Calculated properties

magnesium hexafluorotitanate in R-3, temperature: 300 by Boltzmann equation in r2SCAN => lattice thermal conductivity (κ_xx + κ_yy + κ_zz)/3 at room temperature in r2SCAN 4.2 W/mK, lattice thermal conductivity along the least conductive direction at room temperature (BTE, r2SCAN) 3.78 W/mK, κ_L,max/κ_L,min at room temperature (r2SCAN, BTE) 1.30, mean ratio of phonon line width to phonon frequency at room temperature (DFT-BTE, r2SCAN) 3.09 %, relative coherence contribution to the lattice thermal conductivity at room temperature (BTE, r2SCAN) 10.76 %
Cu3FeRh2O6 in P-3m1, temperature: 300 by Boltzmann equation in PET-OMat, on a structure that the potential relaxed and DFT didn't => proportion of lattice thermal conductivity due to interband phonon tunnelling at room temperature (Boltzmann transport, machine-learned interatomic potential) 1.21 %, 4ph share of the total scattering rate of heat-carrying phonons at room temperature (phonon BTE with an ML potential) 12.8 %, phonon mean-free-path at a normalised accumulated thermal conductivity of 0.5 at room temperature (Peierls–Boltzmann equation, ML interatomic potential) 74.4 nm, a-axis lattice thermal conductivity at room temperature (BTE, machine-learned potential) 26.30 W/mK, lattice contribution to the thermal conductivity along b at room temperature (Boltzmann transport, ML interatomic potential) 26.30 W/mK, κ_L along c at room temperature (MLIP-BTE) 29.61 W/mK
ZnGeTeO6 in P4_2nm, temperature: 300 by HSE06 => lattice thermal conductivity along the c axis at room temperature (BTE, HSE06) 16.59 W/mK
Mn3TaO8 in P1, wavelength: 193 by HSE06 => real part of the complex refractive index at 193 nm from HSE06 bands 2.21, birefringence Δn (λ = 193 nm, HSE06 bands) 0.280
SnTe in Pnma by HSE06 => computed minimum direct band gap 0.95 eV; vs measured: SnTe (rock-salt, Fm-3m): band gap 0.3 eV (0 K, direct)
NaLiSn2Br3Cl3 in R3 by DD-r2SCANH with spin-orbit coupling => DD-r2SCANH minimum direct gap minus fundamental gap 0.02 eV
K2TiTeO6 in Fm-3m, (100) surface by r2SCAN => ionisation energy 4.6 eV
SrSbO2I in Cmcm by Meep, on r2SCAN+rVV10 with the gap of HSE06 => wire-grid polarizer extinction ratio at 193 nm 37.0 dB, transmission of the wire grid at 193 nm 22 %
HoScMg (1 0 1) in Pnma by PBEsol => surface energy γ 1.1 J/m^2
Sc2Cu3Al5 in Cmc2_1 by PBEsol => density 4.42 g/cm3, signed distance to the hull of all other phases (positive above) 17 meV per atom, total DOS at the Fermi energy 0.40 per eV per atom
V2SiO5 in Fddd by r2SCAN => volume per atom 11 Å³/atom
CaY6O6N2 in Fm-3m by r2SCAN => difference in reflectivity between polarization directions at a wavelength of 633 nm 0 points, ⟨ε_2^inter⟩ (λ = 800–2500 nm) 0.3, mean absorption cross section per unit volume of a small sphere in water at wavelengths from 700 to 1350 nm 37.9 μm² per μm³, mean absorption cross section per unit volume of a small sphere in water at wavelengths from 400 to 700 nm 17.1 μm² per μm³